Simulation summary

Calculations on RhCo (P-6m2) with SevenNet-l3i5 (machine-learned potential) yield a formation enthalpy of 0.1 eV atom⁻¹.

With PBE, we obtain for SrCaTi2O6 (I-42m) a density of 4.492 g/cc, an average distance from each atom to its closest neighbor of 2.081 Å, a cell parameter a of 5.474 Å, a c-axis lattice parameter of 7.882 Å, an average nearest-neighbor distance around Sr (CN = 12) of 2.765 Å and an average nearest-neighbor distance around Ca (CN = 12) of 2.759 Å.

Calculations on Sb substituting for S (next to 3 Re) in VReS4 (P-6m2) (25% Sb) with PBE+D3(BJ) yield a N(E) within ~0.4 eV of E_F of 0.421 states/eV per atom, a spin polarization around the Fermi energy of -15.16 %, a M_tot per cell of 0.453 μ_B and a maximum local spin moment of 0.420 μ_B.

Calculations on the CsCl-type MgRh (110) surface (Pm-3m) (6.6 Å thick film) with rVV10 yield a work function φ of 4.6 eV.